Calculated properties

trigonal CuZn10GaS12 (P3) by r2SCANh -> ρ_calc 4.17 g/cc